First-principles data

* the gas-phase reaction HfCp2Cl2 + SiF(OH)(OSiH3)2 → Hf(OSiF(OSiH3)2)CpCl2 + CpH, second reactant: a molecular model of a silanol beside a fluoride; surface modeled: silica: ωB97M-V//ωB97X-D3(BJ) (remark: not checked against measurements) activation enthalpy at 298 K relative to the separated reactants on the singlet surface 39.2 kJ mol⁻¹
* lone Ru adatom on the Pd-alloyed Cu(111) surface, with Pd in 25% of top-layer sites: DFT-PBEsol (remark: the same calculation in r2SCAN+rVV10 missed its lab check on metal adatoms; the added element's arrangement is assumed) adsorption energy relative to the free atom (negative = bound) -3.889 eV
* O vacancy in a stack of amorphous HfO$_2$ sandwiched between Ti$_3$AlC(001) electrodes, 3-fold Hf-coordinated site in a-HfO$_2$, 7.4 Å from the electrode's outermost plane at interface 2, 7.2×10¹³ cm⁻²: LAK (remark: one site in one model) charge state q(E$_F$ = E$_F$,electrode) 0.00 e, electrons donated by the defect to the electrode (Bader) 0.00
* free-standing (001) slab of antipolar orthorhombic (Pbca) HfO$_2$ with 6 cation layers, 10.0 × 5.2 × 5.0 Å cell setting, +3% equibiaxial strain, adsorbate-free: one-shot HSE06 on r2SCAN+rVV10 orbitals and geometries (remark: not checked against measurements) specific surface energy (mean of both faces, relative to the equally strained crystal) 1.60 J m⁻², relative energy (unstrained monoclinic P21/c bulk taken as zero) 604.9 meV per cation, E$_{bulk}$(parent crystal, same strain) − E$_{bulk}$(monoclinic P21/c, unstrained) 146.5 meV per cation
* two-atom system of uncharged Be and Se in free space, lowest state found, E(AB) − E(A) − E(B): scalar-relativistic MP2 (remark: not checked against measurements) E$_{int}$ at R = 1.4 Å 1.721 eV, E$_{int}$ at R = 1.5 Å -0.573 eV, E$_{int}$ at R = 1.6 Å -1.955 eV
* anatase TiO$_2$ (101) (bulk I41/amd, free-standing slab, 6 cation layers), clean surface, 2×1 supercell: r2SCAN+rVV10 (remark: not checked against measurements; these methods wrongly put other TiO2 phases below rutile) excess energy over the rutile-type (P42/mnm) bulk crystal 168.4 meV per cation, excess energy of the underlying bulk polymorph over bulk rutile (P42/mnm) -4.3 meV per cation
* amorphous InZnO_x (In/Zn = 1/3), O atom (bonded to 3 Zn; 3.32 Å from the defect) at interstitial H (charge -1; as H on metal; nearest metals Zn at 1.7 Å, Zn at 1.7 Å, Zn at 2.6 Å, Zn at 2.6 Å and Zn at 2.7 Å): LAK on r2SCAN geometries (remark: such values missed their lab check; a learned potential made the glass; usually not the lowest form at this charge; the sign means little, as η is near 1) ¹⁷O QCC (C_Q) -3.85 MHz
* Al (space group Fm-3m), open step along [11-2] on the (111) surface, unreconstructed, one layer high, from the vicinal (354) surface with terraces 11.4 Å wide: RPBE on rescaled PBEsol geometries (remark: the same calculation in r2SCAN+rVV10 missed its lab check) step formation energy E$_{step}$ per unit cell along the step 411 meV, ledge energy per unit length 82.7 meV/Å
* a shorted capacitor of wurtzite Al0.67Sc0.33N (0001) between Si-ended CoSi2(111) electrodes, 8 cation planes thick, ordered alloy with zigzag chains of the rarer cation, fluorite-type CoSi2 strained to fit the film, abrupt single-domain model, planes counted from the interface that the polarization points away from: r2SCAN+rVV10 (remark: not checked against measurements; an electrode reconstructed) mean net Bader charge on the cations of cation layer 1 2.21 e, mean net Bader charge on the cations of cation layer 2 2.23 e, mean net Bader charge on the cations of cation layer 3 2.23 e, mean net Bader charge on the cations of cation layer 4 2.23 e, mean net Bader charge on the cations of cation layer 5 2.23 e, mean net Bader charge on the cations of cation layer 6 2.23 e
* gallium mononitride, defect pair of a vacant Ga site and an interstitial H atom (Va$_{\mathrm{Ga}}$–H$_{\mathrm{i}}$), charge -1, C1 but nearly Cs symmetry, local vibrational mode: the highest of 4, mainly a stretch of N-H: DFT-r2SCAN v = 0 → 1 transition wavenumber in this mode's one-dimensional anharmonic potential 3107 1/cm, first overtone ν$_{02}$ (anharmonic) 6037 1/cm, anharmonic v = 0 → 1 transition wavenumber on deuteration (H → D) 2305 1/cm, anharmonic H/D frequency ratio 1.348, relative anharmonic shift from the harmonic wavenumber -5.2 %
* isolated iridium adatom at a B step on Ir(111): DFT-PBEsol (remark: the same calculation in r2SCAN+rVV10 missed its lab check on barriers) E$_a$ for hopping on the upper terrace 0.405 eV, ledge diffusion barrier, hopping at the foot of the step 1.027 eV, interlayer hopping barrier E$_a$, upper step edge → lower terrace 0.410 eV, saddle-point energy for hopping down the step relative to the terrace-diffusion saddle point -0.255 eV, activation energy for step descent via the exchange mechanism, starting at the upper edge 0.584 eV, Ehrlich–Schwoebel barrier for exchange (step-descent saddle energy minus terrace saddle energy) -0.081 eV
* amorphous mixed oxide of indium, gallium and zinc in the atomic proportions 2:2:1, O atom (bonded to 2 Ga and 1 Zn at 1.85 to 2.00 Å), defect-free quenched configuration #1: LAK on r2SCAN geometries (remark: such values missed their lab check; a learned potential made the glass) ¹⁷O QCC (C_Q) 4.81 MHz
* mixed Cl/F-terminated Si(100)-(2×1), made from the one-Cl-per-dimer-atom surface by replacing 5.1 Cl per nm² with F, reaction Cl(surface) + 1/2 F2(g) → F(surface) + 1/2 Cl2(g), 1.18 nm² supercell: r2SCAN+rVV10 (remark: this method missed its lab check on metals) ΔE$_r$ averaged over coverage from 0 to this value -2.02 eV
* IGZO (space group No. 160), In-site Er, ordered model, charge q = 0, n_def = 1×10²⁰ cm⁻³: r2SCAN + T-matrix and Boltzmann transport (remark: this method missed its lab check; the real, disordered material conducts heat much less well) phonon thermal conductivity normal to the c-axis at 300 K 24.3 W/mK, phonon thermal conductivity parallel to the c-axis at T = 300 K 17.9 W/mK
* boron monoarsenide (space group #216), Shockley partial of 90° character, Burgers vector 1/6⟨112⟩, line along ⟨110⟩, glide plane (111), core structure: glide set, with the single-period reconstruction, dipole array with cores 16 Å apart: DFT-r2SCAN (remark: not checked against measurements) min. ΔV$_{Voronoi}$/V$_{bulk}$, As core -5.9 %, maximum Voronoi volumetric strain of an atom at the As core, relative to bulk 12.1 %
* gas-phase dissociative ionization e⁻ + SiCl3(NEtMe) → SiCl2(NEtMe) + Cl⁺ + 2 e⁻: B2GP-PLYP-D3(BJ)//ωB97X-D3(BJ) (remark: not checked against measurements) E$_{th}$ (thermochemical, 0 K) 17.55 eV
* amorphous In-Ga-Zn oxide (In:Ga:Zn = 3:1:2), Zn atom (bonded to 4 O; 3.31 Å from the defect) at interstitial H (charge +1; as a hydroxyl; nearest metals Zn at 2.3 Å, Ga at 2.4 Å, Zn at 2.7 Å, In at 2.8 Å and Ga at 2.9 Å): HSE06 on r2SCAN geometries (remark: such values missed their lab check; a learned potential made the glass; the sign means little, as η is near 1) ⁶⁷Zn quadrupole coupling constant (C_Q) -22.8 MHz
* NbO(OH)2⁺ + OH + 2e⁻ channel in electron ionization of gas-phase NbO(OH)3: CCSD(T)//ωB97X-D3(BJ) (remark: not checked against measurements) E$_{th}$ (thermochemical, 0 K) 12.78 eV
* the reaction SiF2CH3* → SiFCH3* + F* on Si-terminated hexagonal MoSi2(10-11): rev-vdW-DF2 (remark: this method missed its lab check; no saddle was found on the path; the top lies below the separated reactants or products) E$_{max}$(proposed path) − E(adsorbed reactant) -0.04 eV
* 4H-SiC (space group P6₃mc) in which Ge replaces 2.78% of the Si atoms (1.3×10²¹ cm⁻³), ordered array of neutral impurities on hexagonal (h) sites, 4 nearest-neighbor C, pure host's r2SCAN lattice, local symmetry 3m, spin-orbit coupling neglected: HSE06 on r2SCAN geometries (remark: this method missed its lab check; another form is close in energy, and other methods may prefer it) theoretical shift in bandgap energy from the undoped to the doped crystal (host-like band edges) 0.013 eV
* a-Al$_2$O$_3$ with an OH site density of 7.2 sites/nm², reaction [C4H10N]* + MoO2Cl2 → Cl* + [C4H10N]MoO2Cl at a full inhibitor layer of butylamine (bound by BuNH2 + OH* → C4H10N* + H2O; 3.6 per nm²), surface cell area 1.11 nm²: ωB97M-V//r2SCAN+rVV10 (remark: not checked against measurements; one patch of a glass that a learned potential made; the separated products may be too high; the slab has a lower form) overall energy change of reaction from isolated reactants to isolated products -0.07 eV
* the aqueous cleavage of the Si-H bond of Si(SiH3)2(OH)-H (a cluster model of silicon) by OH⁻, 3 further explicit waters, etchant at 1 mol/L, associative path: DLPNO-CCSD(T)/CBS//B3LYP-D4 plus ωB97M-V/SMD solvation (remark: this method missed its lab check; the change with temperature is unreliable) log10 of the per-bond transition state theory rate in s⁻¹ at 80 °C in 1 M etchant 2.6
* octafluorocyclobutane adsorbed on bare C54-TiSi2(001), adsorbed without dissociation, 0.64/nm²: r2SCAN+rVV10 (remark: not checked against measurements; the thin slab distorts; the surface is metastable, as it has a lower form; at best metastable, as a reacted form is lower in r2SCAN+rVV10) adsorption energy (negative if bound) -0.48 eV
* Mn5Si3-type Zr$_5$Si$_3$: RPBE//rev-vdW-DF2 formation enthalpy at 298 K including harmonic vibrational contributions -0.815 eV atom⁻¹